Q: What does PBEsol give for intermetallic CrPt4 (P-1) (biaxial ε∥ = -2.4%, (100) plane)?
A: The computed bandgap is 0.00 eV.